gas-phase reaction CoCl2 → CoCl + Cl; PBE0-D3(BJ); length of the Co-Cl bond to the dissociating ligand before dissociation 2.078 angstrom; total Wiberg-Mayer bond index to the leaving ligand 0.70; relaxed stretching force constant of the bond being broken 259 N/m; q_Bader(leaving ligand) in the reactant -0.56 e; non-ZPE-corrected dissociation energy to fragments in their unrelaxed geometries 427 kJ mol⁻¹